Simulation summary

compound & symmetry & case & theory & remark & result \\
\hline
elementary step SiH2Cl2* → SiHCl2* + H* on the F-precovered (5.1 per nm²) Si-terminated PtSi(011) surface, axes b < a < c & - & periodic surface cell of 1.58 square nanometres & rev-vdW-DF2 & this method missed its lab check on clean surfaces' barriers; any barrier to entering the layer is left out & energy of the transition state relative to the gas-phase reactant 0.14 eV \\
β-Si3N4(0001) surface terminated with 6.0 NH2 and 6.0 NH per nm² & - & band of the symmetric B-H stretch of BH2 bonded to B and N (2 modes per cell) at the reacting site after the step N-H* + B2H6 → N-B2H5* + H2, slab model with a cell area of 1.5 nm² & GGA-PBEsol & not checked against measurements; the product may have lower forms & infrared intensity (per cell, field normal to the surface) 17 km/mol \\
trigonal W2C (ditungsten carbide) & No. 162 & Ta diffusing by the vacancy mechanism, W-site substitutional–vacancy pair, vacancy also on the W site & r²SCAN & not checked against measurements; activation energies built on it missed their lab check & migration barrier (along [001]) 3.07 eV; upper bound on the migration barrier (in all three dimensions) 3.13 eV; top of the highest hop in which the guest moves (above the lowest guest-vacancy pair) 2.55 eV \\
gas-phase reaction BCl(CH3)2 + HCl → BCl2CH3 + CH4 & - & - & r²SCAN-D4//ωB97X-D3(BJ) & the same calculation in ωB97M-V missed its lab check on activation energies & activation enthalpy at 298 K (from separated reactants, singlet path) 83.6 kJ/mol \\
a-Ga-Zn-O (cation ratio Ga:Zn = 5:1) & - & O atom (bonded to 2 Ga and 2 Zn; to 1 Ga and 2 Zn without the defect; 3.89 Å from the defect) at an O vacancy holding two H (charge +2; as one H on metal and a hydroxyl; the missing O was bonded to 3 Ga; nearest metals Ga at 1.6 Å, Ga at 2.6 Å, Ga at 3.0 Å, Ga at 3.3 Å and Ga at 3.3 Å) & HSE06 on r²SCAN geometries & such values missed their lab check; a learned potential made the glass & quadrupole coupling C_Q of ¹⁷O 5.02 MHz \\
bond scission of adsorbed Ni(CO)3 that gives Ni(CO)2* and CO* on the Al-terminated (100) surface of NiAl & - & - & harmonic transition-state theory on rev-vdW-DF2 & this method missed its lab check on barriers & log10 of the forward rate constant in s⁻¹ (200 °C) 12.5; log10 of the forward rate constant in s⁻¹ (300 °C) 12.5; log10 of the forward rate constant in s⁻¹ (400 °C) 12.5; log10 of the backward rate constant in s⁻¹ (300 °C, per site at unit coverages) 1.1 \\
a-SiO2 surface with an areal OH density of 4.1 × 10¹⁴ cm⁻² & - & reaction O-H* + O-GeBr3* → (O)2GeBr2* + HBr (later ligand exchange; following O-H* + GeBr4 → O-GeBr3* + HBr; the grafted Ge is bonded to one O of the surface), computational cell spanning 1.45 nm^2 & RPBE//r²SCAN+rVV10 & not checked against measurements; one patch of a glass that a learned potential made & reaction energy (to the separated products) 0.71 eV; reaction energy (to the adsorbed products, before desorption) 0.68 eV; desorption energy of the gaseous product 0.03 eV \\
a free-standing (100) film of 8 cation layers cut from rock salt (Fm-3m) GaN & - & 2×2 cell, with 3 H2O taken up on each face per 36 Å² cell & r²SCAN+rVV10 & not checked against measurements; it may have no barrier to the lower form; only metastable & spacing between cation layers 1 and 2 (counted from the surface, mean of both faces) 2.152 Å; spacing between cation layers 2 and 3 (counted from the surface, mean of both faces) 2.106 Å; spacing between cation layers 3 and 4 (counted from the surface, mean of both faces) 2.107 Å; spacing between cation layers 4 and 5 (counted from the surface, mean of both faces) 2.105 Å \\
a-In–Ga–Zn–O with cation ratio In:Ga:Zn = 3:2:1 & - & O atom (neighbours Ga at 1.97 Å (which has 5 O), In at 2.15 Å (6 O), Zn at 2.16 Å (4 O), Ga at 2.27 Å (5 O); 2.45 Å from the defect) at an O vacancy with one H 3.5 Å away (charge -1; as H on metal; the missing O was bonded to 1 Ga and 3 Zn; the metals nearest to the vacant site are Zn at 1.5 Å, Ga at 1.7 Å, Zn at 2.0 Å, In at 3.3 Å and Ga at 3.5 Å) & r²SCAN & such values missed their lab check; a learned potential made the glass; metals trap two of the electrons, and in HSE06 such forms are almost never as stable as charge +1 & quadrupole coupling C_Q of ¹⁷O 2.53 MHz; field-gradient asymmetry η 0.68 \\
reaction Sc(acac)3* → Sc(acac)2* + acac* on Al/Sc-terminated Al3Sc(111) precovered with 15.3 Al per nm² & - & 2.03 nm² cell, acac: acetylacetonate & RPBE//rev-vdW-DF2 & the surface itself rearranges; an adsorbed state may be short-lived; the barrier may be far too high, as the path may not begin at the reactant's lowest pose; DFT didn't follow the whole path; the reactant is unbound in this method, so this means little & activation barrier from the adsorbed reactant 0.88 eV \\
F-adsorbed GaAs(110) (θ = 22.2 F/nm², initially adsorbate-free surface) & - & in-plane supercell area: 1.35 nm2 & r²SCAN+rVV10 & a rebuilt layer, which a real surface needn't reach; this method missed its lab check on level shifts & shift of the vacuum level from the unmodified surface (against the potential deep in the slab) 2.41 eV \\
hexagonal AlN (P63mc) with S substituting for 6.25% of the N atoms (3.0×10²¹ cm⁻³) & - & periodic dopants in charge state q = 0, undoped lattice parameters from r2SCAN, w/o SOC & LAK on r²SCAN geometries & not checked against measurements & calculated mean energy of the majority-spin impurity band in the gap (above the valence band edge) 3.32 eV; calculated bottom of the majority-spin impurity band in the gap (above the valence band edge) 2.79 eV; calculated top of the majority-spin impurity band in the gap (above the valence band edge) 3.59 eV; filling of the majority-spin impurity band in the gap 100 %; share on S of the majority-spin impurity band in the gap 1 %; share on S's neighbors of the majority-spin impurity band in the gap 38 % \\
HfO2(-111) (monoclinic, clean surface) & - & one impact of a neutral 25 eV Ar atom, incidence at 55° to the normal, projectile path 1.80 Å from Hf 1.2 Å under the surface top and 1.58 Å from O 0.4 Å under the surface top, 0 K slab & r²SCAN molecular dynamics & not checked against measurements; one trajectory, not a mean & number of the slab's bonds left broken (between the atoms that remain, after relaxing) 2; number of new bonds in the slab (between the atoms that remain, after relaxing) 3 \\
the reaction Al(CH3CH(CH2)CH3)(Cp)* → Al(Cp)* + CH3CH(CH2)CH3* on Al/Cu-terminated η2-CuAl(001) (axes b < c < a) & - & - & harmonic transition-state theory on r²SCAN+rVV10//rev-vdW-DF2 & the same calculation in rev-vdW-DF2 missed its lab check on barriers & log10 of the forward rate constant in s⁻¹ (200 °C) 8.7; log10 of the forward rate constant in s⁻¹ (300 °C) 9.4; log10 of the forward rate constant in s⁻¹ (400 °C) 9.9; log10 of the backward rate constant in s⁻¹ (300 °C, per site at unit coverages) 9.3 \\
amorphous In-Ga-Zn oxide (In:Ga:Zn = 5:1:3) & - & O atom (bonded to 2 In and 2 Zn; 3.14 Å from the defect) at an O vacancy holding one H (charge +1; as H on metal; the missing O was bonded to 2 In and 2 Zn; nearest metals Zn at 1.9 Å, Zn at 2.0 Å, In at 2.2 Å, In at 2.4 Å and Ga at 3.3 Å) & LAK on r²SCAN geometries & such values missed their lab check; a learned potential made the glass & quadrupole coupling C_Q of ¹⁷O 2.37 MHz \\
a-InGaZnO4 at a low density of 5.24 g/cm³ & - & O atom (bonded to 2 Ga and 1 Zn; to 1 In, 2 Ga and 1 Zn without the defect; 2.51 Å from the defect) at an O vacancy with one H 2.5 Å away (charge -1; as H on metal; the missing O was bonded to 1 In and 2 Zn; the metals nearest to the vacant site are Zn at 1.2 Å, In at 1.9 Å, Zn at 2.8 Å, Ga at 3.1 Å and Ga at 3.4 Å) & r²SCAN & not checked against measurements; a learned potential made the glass; metals trap two of the electrons, and in HSE06 such forms are almost never as stable as charge +1; without the cell's charged background, about 0.2 eV higher per unit of positive charge; with the core hole its sign may differ & initial-state O 1s binding-energy shift (relative to its element's mean in the defect-free film) 0.83 eV; initial-state O 1s binding-energy shift (relative to the same atom without the defect) -0.04 eV \\
gas-phase dissociative ionization e⁻ + ScCl2(OtBu) → ScCl2⁺ + OtBu + 2 e⁻ & - & - & B2GP-PLYP-D3(BJ)//ωB97X-D3(BJ) & not checked against measurements & thermochemical threshold energy at 0 K 12.49 eV \\
orthorhombic TiSi2 (titanium disilicide) & No. 63 & solute Ta atoms, Δμ_i ≤ 0 and vacancy E_f ≥ 0 as the only bounds on the rich limits, no limits from other compounds & optB86b-vdW on r²SCAN geometries & the same calculation in r2SCAN missed its lab check; this route is in doubt & equilibrium activation energy of diffusion by Ti vacancies, from its most stable site (Ti-rich) 8.34 eV; equilibrium activation energy of diffusion by Ti vacancies, from its most stable site (Si-rich) 6.26 eV \\
atomic O adsorbed on Al/Rh-terminated RhAl(110) precovered with 5.9 O per nm² & - & periodic surface cell of 1.01 square nanometres & optB88-vdW//rev-vdW-DF2 & the same calculation in rev-vdW-DF2 missed its lab check on clean surfaces & formation energy (against H2O(g) and H2(g)) -0.67 eV; change in adsorption energy from the clean surface (positive if weaker) 0.06 eV \\
(110)-oriented silicon in which every top surface atom carries one H atom & - & etch step (*Si)(*SiH)Si(OH)2 + H2O(g) + NH3(g) → (*Si)Si(OH)3 + *SiH2 + NH3(g) (H2O breaking the Si-Si chain bond, with NH3 as the proton's relay; once the site has reacted with 1 H2O), lateral cell size: 1.25 nm² & RPBE//r²SCAN+rVV10 & r2SCAN+rVV10 missed its lab check on barriers; a higher saddle may lie on the way; other bonds change too; the saddle covers only a later part of the step; the saddle covers only part of the step & reverse barrier (from an intermediate) 1.25 eV \\
a-Ga2O3 & - & O atom (bonded to 3 Ga; 3.39 Å from the defect) at interstitial H (charge -1; as a hydroxyl; nearest metals Ga at 2.4 Å, Ga at 2.5 Å, Ga at 2.8 Å, Ga at 3.0 Å and Ga at 3.0 Å) & HSE06 on r²SCAN geometries & such values missed their lab check; a learned potential made the glass; metals trap two of the electrons; includes a lasting rearrangement of the glass & quadrupole coupling C_Q of ¹⁷O 5.06 MHz \\
trivalent Si (one dangling bond, neighbors Ge, O and Si) near the interface between SiO2 and (001)-oriented Si0.5Ge0.5 epitaxially strained to Si & - & 0.7 Å into the Si0.5Ge0.5 from interface 2, total charge 0, reaction: Si• + HF → Si-F + H & HISS & one path at one site in one model; the released atom ends up bonded, not free; an end point may not be fully relaxed; more than one step, with one saddle converged; not checked against measurements & energy of the transition state relative to the neutral dangling bond alone and HF in the gas 0.79 eV \\
cubic yttrium oxide & No. 206 & Hf-Ge pair (Hf_{Y}–Ge_{Y}), charge -1, spin 1/2, on the Y site with 6 O at a mean 2.28 Å and the Y site with 6 O at a mean 2.28 Å, about C1 symmetry, nucleus: Y with 6 O at 2.27 to 2.33 Å, 3.3 Å from the atom with the most spin & r²SCAN on HSE06 geometries & - & net spin on the atom (in its Voronoi cell) 0.056 electrons \\
surface step Si3H8* + F* → SiH3SiH2SiH2* + HF* on the Si-terminated (112) surface of tetragonal MoSi2 with 14.5 pre-adsorbed F per nm² & - & periodic surface cell of 1.24 square nanometres & harmonic transition-state theory on RPBE//rev-vdW-DF2 & the surface itself rearranges; an adsorbed state may be short-lived; the layer rearranges into a higher form than its reference, and a lower one may exist; the layer has a lower arrangement that the search missed; the barrier may be far too high, as the path may not begin at the reactant's lowest pose; may include a further rebuilding of the surface & log10 of the backward rate constant in s⁻¹ (300 °C, per site at unit coverages) -5.2 \\